Calculated properties

Formula, Symmetry, System, Theory, Calculated band gap [eV]
monoclinic In₃Cu₅O₄, P2, -, HSE06, 0.0
ZnHgTe2, P-4m2, -, rSCAN, 0.5
monoclinic ordered Ge₀.₇₅Si₀.₂₅O₂, P2, (100) in-plane biaxial strain of -2.25%, HSE06@PBE, 5.0
AlGa₂Sb₃Se₉, -, sheet, HSE06, 1.0